Simulation summary

Zr3GeO (No. 63) was studied in DFT (r2SCAN), where its intrinsic London penetration depth from r²SCAN, with any correction for spin-orbit coupling equals 76 nm, its r2SCAN superconducting coherence length in the clean limit, including any spin-orbit correction equals 3912 nm, its λep⟨(ħω)²⟩ in r²SCAN, including any correction for spin–orbit coupling equals 257 meV² and its Allen-Dynes logarithmic average frequency ωln (r2SCAN, any SOC correction included) equals 21.0 meV. Zr2Sc3N4 (No. 166) was studied in DFT (r2SCAN), where its intrinsic London penetration depth from r²SCAN, with any correction for spin-orbit coupling equals 66 nm, its r2SCAN superconducting coherence length in the clean limit, including any spin-orbit correction equals 870 nm, its λep⟨(ħω)²⟩ in r²SCAN, including any correction for spin–orbit coupling equals 669 meV² and its Allen-Dynes logarithmic average frequency ωln (r2SCAN, any SOC correction included) equals 34.6 meV. Within DFT (r2SCAN), Y3ZrO (Pm-3m) is found to have an intrinsic London penetration depth from r²SCAN, with any correction for spin-orbit coupling of 71 nm, a r2SCAN superconducting coherence length in the clean limit, including any spin-orbit correction of 316 nm, a λep⟨(ħω)²⟩ in r²SCAN, including any correction for spin–orbit coupling of 125 meV² and an Allen-Dynes logarithmic average frequency ωln (r2SCAN, any SOC correction included) of 12.9 meV. Within DFT (r2SCAN), Sc2Si3 (Fdd2) is found to have an intrinsic London penetration depth from r²SCAN, with any correction for spin-orbit coupling of 79 nm, a r2SCAN superconducting coherence length in the clean limit, including any spin-orbit correction of 2317 nm, a λep⟨(ħω)²⟩ in r²SCAN, including any correction for spin–orbit coupling of 295 meV² and an Allen-Dynes logarithmic average frequency ωln (r2SCAN, any SOC correction included) of 24.5 meV. aluminum diboride (No. 141) was studied in DFT (r2SCAN), where its intrinsic London penetration depth from r²SCAN, with any correction for spin-orbit coupling equals 30 nm, its r2SCAN superconducting coherence length in the clean limit, including any spin-orbit correction equals 1493 nm, its λep⟨(ħω)²⟩ in r²SCAN, including any correction for spin–orbit coupling equals 1614 meV² and its ωln equals 51.9 meV. Ba2Ni2Cu (Cmce) was studied in DFT (r2SCAN), where its intrinsic London penetration depth from r²SCAN, with any correction for spin-orbit coupling equals 102 nm, its r2SCAN superconducting coherence length in the clean limit, including any spin-orbit correction equals 1343 nm, its λep⟨(ħω)²⟩ equals 48 meV² and its Allen-Dynes logarithmic average frequency ωln (r2SCAN, any SOC correction included) equals 8.0 meV.